DFT results

With r2SCAN+rVV10, we obtain for Mn2GeSe4 in Pnma a G-modulus of 25 GPa and a Young's modulus of elasticity of 65 GPa.
Calculations on Ca2 Cu2 Rh1 in Immm, No. 71 with DFT (r2SCAN) yield a G-modulus of 28 GPa and a Young's modulus of elasticity of 74 GPa.